Crystal  Functional  Remark  Thermochemical threshold Eth(0 K) [eV]
the gas-phase dissociative ionization e⁻ + SnMe3Ph → SnMe2Ph⁺ + CH3 + 2 e⁻  r²SCAN-D4//ωB97X-D3(BJ)  not checked against measurements  8.82